Simulation summary

amorphous ZrO2, As on O's site, mean over sites, Fermi level at the valence band's top, against black As and O2 molecules
functional: DFT-r2SCAN
remark: the same calculation in HSE06 failed its lab check; a learned potential made the glass
formation energy in charge state +1: 4.46 eV
formation energy in charge state 0: 7.40 eV
formation energy in charge state -1: 9.92 eV

amorphous Hf18.18Si18.18N18.18O45.45 (at.%), Ti(Hf), site mean, Fermi energy at the valence band edge Ev, reference phases: hexagonal ω titanium and hexagonal close-packed hafnium
functional: DFT-r2SCAN
remark: the same calculation in HSE06 failed its lab check in oxides; a learned potential made the glass
formation energy in charge state +1: 1.42 eV
formation energy in charge state 0: 1.42 eV
formation energy in charge state -1: 3.89 eV
formation energy in charge state -2: 7.20 eV

amorphous Hf16.67Si16.67O66.67 (at.%), O(i), mean of the individual site values, EF at the valence band top, Δμ = 0 relative to the O2 molecule
functional: DFT-HSE06
remark: this method failed its lab check; a learned potential made the glass
formation energy in charge state +1: -0.25 eV
formation energy in charge state 0: 0.87 eV
formation energy in charge state -1: 3.14 eV
formation energy in charge state -2: 5.20 eV

amorphous Zr18.18Al18.18O63.64 (at.%), P(O), averaged over sites, EF = E_VBM, chemical potentials from black P and the O2 molecule
functional: DFT-r2SCAN
remark: the same calculation in HSE06 failed its lab check; a learned potential made the glass
formation energy in charge state +1: 4.36 eV
formation energy in charge state 0: 7.38 eV
formation energy in charge state -1: 9.50 eV

amorphous Si36.36N18.18O45.45 (at.%), H(i), mean of the individual site values, EF at the valence band top, Δμ = 0 relative to the H2 molecule
functional: DFT-r2SCAN
remark: the same calculation in HSE06 failed its lab check in oxides; a learned potential made the glass
formation energy in charge state +1: -1.60 eV
formation energy in charge state 0: 1.06 eV
formation energy in charge state -1: 2.91 eV

amorphous La2O3, Nb on La's site, mean over sites, Fermi level at the valence band's top, against bcc Nb and double hcp La
functional: DFT-r2SCAN
remark: the same calculation in HSE06 failed its lab check; a learned potential made the glass
formation energy in charge state +2: -3.13 eV
formation energy in charge state +1: -0.06 eV
formation energy in charge state 0: 3.02 eV
formation energy in charge state -1: 6.44 eV

amorphous TiO2, La on Ti's site, mean over sites, Fermi level at the valence band's top, against double hcp La and ω-Ti
functional: DFT-r2SCAN
remark: the same calculation in HSE06 failed its lab check; a learned potential made the glass
formation energy in charge state 0: 1.75 eV
formation energy in charge state -1: 2.14 eV

amorphous Ge33.33O66.67 (at.%), Ag(i), site-averaged, EF at VBM, μ_Ag from fcc Ag
functional: DFT-r2SCAN
remark: the same calculation in HSE06 failed its lab check; a learned potential made the glass
formation energy in charge state +2: -1.37 eV
formation energy in charge state +1: -1.83 eV
formation energy in charge state 0: 1.83 eV
formation energy in charge state -1: 4.83 eV